Simulation summary

PET-MAD-S 1.6 (machine-learned potential) predicts that HgTl2SnBr4 (space group C2/m) has an E_form of -0.88 eV atom⁻¹.